Simulation summary

PBEsol run on SrZn2Sb2 (P-3m1), neutral Sr vacancy, 30-atom cell finished: avg. 1NN radial relaxation around the defect (+ outward, − inward) = -0.113 Å, displacement d_max of the most displaced host atom = 0.115 Å
PBEsol run on Ti5Ge3 (P63/mcm), neutral Ge vacancy, 32-atom cell finished: avg. 1NN radial relaxation around the defect (+ outward, − inward) = -0.020 Å, displacement d_max of the most displaced host atom = 0.166 Å
PBE run on In4AsP3 (P-43m, #215), neutral As vacancy, 32-atom cell finished: avg. 1NN radial relaxation around the defect (+ outward, − inward) = -0.262 Å, displacement d_max of the most displaced host atom = 0.262 Å
PBE run on ScGa3O6 (P-3m1, #164), neutral O vacancy (next to 4 Ga), 30-atom cell finished: avg. 1NN radial relaxation around the defect (+ outward, − inward) = 0.035 Å, displacement d_max of the most displaced host atom = 0.650 Å
PBE run on HfZr3O8 (Pmm2), neutral Zr vacancy (site 2 of 2), 24-atom cell finished: avg. 1NN radial relaxation around the defect (+ outward, − inward) = 0.157 Å, displacement d_max of the most displaced host atom = 0.241 Å
PBEsol run on CuPt-ordered Ga2PAs (R3m, #160), neutral As-on-P antisite, 28-atom cell finished: avg. 1NN radial relaxation around the defect (+ outward, − inward) = 0.067 Å, displacement d_max of the most displaced host atom = 0.069 Å
PBE+D3(BJ) run on Hf4S2Se3Te3 (P3m1), neutral Te vacancy (site 3 of 3), 36-atom cell finished: avg. 1NN radial relaxation around the defect (+ outward, − inward) = 0.305 Å, displacement d_max of the most displaced host atom = 0.347 Å
PBEsol run on In6As5Sb (P3m1, #156), neutral Sb-on-In antisite (site 6 of 6), 36-atom cell finished: avg. 1NN radial relaxation around the defect (+ outward, − inward) = 0.119 Å, displacement d_max of the most displaced host atom = 0.127 Å